DFT results

## LiMoPO (space group Pmma)
r²SCAN results
longest P bond length in the first coordination shell: 2.568 Å

## InGa$_{6}$P$_{4}$Sb$_{3}$ (space group Cm), ε_[010] = +1.5%, uniaxial
r²SCAN results
longest P bond length in the first coordination shell: 2.566 Å
mean lateral strain ε$_{lat}$: -0.321 %

## lithium tetraselenophosphate (space group Pmn2$_{1}$)
HSE06 results
longest P bond length in the first coordination shell: 2.211 Å

## RTP (RbTiPO$_{5}$)
PBEsol results
longest P bond length in the first coordination shell: 1.558 Å

## C$_{10}$H$_{22}$MnN$_{4}$O$_{16}$P$_{4}$ (space group P$\bar{1}$)
r2SCAN+rVV10 results
longest P bond length in the first coordination shell: 1.579 Å

## GaInPAs (space group Pmm2), pressure: 1 GPa
HSE06 results
longest P bond length in the first coordination shell: 2.532 Å
ΔV/V$_{0}$: -1.361 %

## Sr$_{6}$AsP$_{2}$At$_{3}$ (space group C2/m), ε_[100] = -2%, uniaxial
r²SCAN results
longest P bond length in the first coordination shell: 3.044 Å
mean lateral strain ε$_{lat}$: 0.518 %

## Ga$_{5}$N$_{2}$P$_{2}$As (space group Imm2), ε_[010] = +1%, uniaxial
r²SCAN results
longest P bond length in the first coordination shell: 2.318 Å
mean lateral strain ε$_{lat}$: -0.276 %

## CrRuP (space group Pnma), pressure: 7.5 GPa
r²SCAN results
longest P bond length in the first coordination shell: 2.638 Å
ΔV/V$_{0}$: -3.639 %

## La$_{2}$CuP$_{2}$O (space group C2/m), (001)-plane biaxial strain: -1%
r²SCAN results
longest P bond length in the first coordination shell: 2.308 Å
out-of-plane strain ε$_{⊥}$ for the (001) orientation: 0.782 %

## Ca$_{2}$Ag$_{7}$AuP$_{4}$ (space group Pm), (001)-plane biaxial strain: +1.2%
r²SCAN results
longest P bond length in the first coordination shell: 2.700 Å
out-of-plane strain ε$_{⊥}$ for the (001) orientation: -1.117 %

## Ge$_{4}$RuP$_{4}$ (space group P1), ε_[100] = -1.5%, uniaxial
HSE06 results
longest P bond length in the first coordination shell: 2.386 Å
mean lateral strain ε$_{lat}$: 0.416 %